crystal & system & functional & mean Bader charge on 2 O atoms at 1.5 Å from the defect centre [e] & Bader charge of one O atom 2.2 Å from the defect center [e] & Bader charge of one O atom 2.3 Å from the defect center [e] & Bader charge of one O atom 2.4 Å from the defect center [e] & Bader charge of one O atom 2.8 Å from the defect center [e] & Bader charge of one O atom 2.9 Å from the defect center [e] \\
\hline
m-HfO$_{2}$ & pair made of a titanium-for-hafnium substitution and nitrogen at an interstitial site, q = +1 & r²SCAN & -0.90 & -1.30 & -1.32 & -1.26 & -1.31 & -1.31 \\